First-principles data

According to DFT (PBEsol), Cu2CdSiS2Se2 (Fmm2) (remark: doubtful) has a static permittivity of 11.8.